First-principles data

With WC, we obtain for B32 LiZn an electronic density of states near the Fermi level (within about 0.2 eV) of 0.317 states/eV per atom and a ⟨vF⟩ of 9.894 10⁵ m/s.